HgGaAlS4 in I-4 was studied in DFT (r2SCAN), where its ΔHf equals -0.83 eV per atom.

Zr6Ti12O in R-3m was studied in DFT (r2SCAN), where its ΔHf equals -0.26 eV per atom.